Calculated properties

Crystal & System & Functional & Remark & ΔE_removal at the most favorable site found, with any ligands drawn from the surface [eV] \\
\hline
F adsorbed on clean HfN(100), coverage 19.6 nm⁻² & removal of one surface atom as HfF4(g), 0.81 nm² cell & RPBE//r²SCAN+rVV10 & not checked against measurements; a rebuilt layer, which a real surface needn't reach; an upper bound; its electronic state is in doubt; the slab may be too thin & 2.15 \\
initially clean diamond(100)-(2×1) with symmetric dimers after adsorption of 7.9 O atoms per nm² & removal of one surface atom as CO2(g), 1.01 nm² cell & HSE06//r²SCAN+rVV10 & not checked against measurements; a rebuilt layer, which a real surface needn't reach; an upper bound; r2SCAN+rVV10's magnetism here may be an artefact & 1.32 \\
bare TiO2-terminated tetragonal SrTiO3(001) after adsorption of 5.0 HF per nm² & removal of one surface atom as SrF2(g), 1.21 nm² cell & RPBE//r²SCAN+rVV10 & not checked against measurements; a rebuilt layer, which a real surface needn't reach; an upper bound & 3.26 \\
F adsorbed on clean InP(110), coverage 2.7 nm⁻² & removal of one surface atom as PF3(g), 1.47 nm² cell & rev-vdW-DF2//r²SCAN+rVV10 & not checked against measurements; a rebuilt layer, which a real surface needn't reach; an upper bound & 1.10 \\
I-exchanged Si(110):H (one H per top Si atom) with 4.8 H per nm² converted to I & removal of one surface atom as SiI4(g), 1.25 nm² cell & RPBE//r²SCAN+rVV10 & not checked against measurements; an upper bound & 3.44 \\
Ta(110) slab, initially bare, with O surface coverage of 6.5 atoms per square nanometre & removal of one surface atom as Ta(g), 0.92 nm² cell & rev-vdW-DF2//r²SCAN+rVV10 & not checked against measurements; an upper bound & 8.77 \\
anatase TiO2(001) following replacement of oxygen by chlorine on the bare surface, 3.1 O/nm² removed and 2 Cl added per O & removal of one surface atom as TiCl4(g), 1.28 nm² cell & r²SCAN+rVV10 & not checked against measurements; a rebuilt layer, which a real surface needn't reach; an upper bound; the starting surface has a lower form & 3.42 \\
WZ-ZnO(10-10) (clean surface + 4.5 H_ads per nm²) & removal of one surface atom as H2O(g), 1.34 nm² cell & RPBE//r²SCAN+rVV10 & not checked against measurements; an upper bound & 0.35 \\